| formula | symmetry | case | method | remark | result |
|---|---|---|---|---|---|
| Ti2Si | I4/mcm | - | r2SCAN | - | formation energy -0.71 eV per atom |
| cubic double perovskite WMgBa2O6 | - | - | r2SCAN | - | density 7.21 g/cm³; energy above competing phases -54 meV/atom; cohesive energy 6.08 eV/atom |
| Cu4BaS4 | I4/m | (211) surface | r2SCAN | - | work function 4.62 eV |
| CoSr4SbO8 | Cmmm | - | HSE06 | - | calculated band gap 3.11 eV |
| Mg3BO5H2F | Pm | - | r2SCAN | - | density 2.84 g/cm³; energy above competing phases -2 meV/atom; cohesive energy 5.18 eV/atom |
| Ga9Ru5Sm2 | I4/mmm | (112) surface | r2SCAN | - | surface energy 1.54 J/m² |
| Pt2MnSe6 | C2/m | - | HSE06 | - | calculated band gap 0.70 eV |
| Rb2Te | P63/mmc | - | AFQMC on cohesion (with the RPA's size correction) | - | cohesive energy by AFQMC 2.45 eV per atom; share of the cohesive energy that comes from correlation 37 % |
| NbFeBa4O8 | P2_1/c | (10-2) surface | r2SCAN+U | - | surface energy 0.75 J/m² |
| ScZnRbTe3 | Cmcm | - | r2SCAN+rVV10 | - | density 5.05 g/cm³; energy above competing phases -13 meV/atom; cohesive energy 3.55 eV/atom |
| spinel Ni2GeO4 | - | (100) surface | r2SCAN+U | may be polar | surface energy 1.70 J/m² |
| VMg2O4 | I4_1/amd | - | r2SCAN+U | - | bulk modulus 169 GPa |